Simulation summary

Q: What does mBEEF give for BaO6Sr5 (space group P-62m)?
A: The reciprocal of the direction-averaged inverse hole effective mass is 0.940 m0 and the enthalpy of mixing ΔH_mix from the P63/mmc end members BaO and SrO is 10.52 meV per atom.

Q: What does HLE17 give for Bi2O6PbZr (space group R3)?
A: The reciprocal of the direction-averaged inverse hole effective mass is 1.080 m0.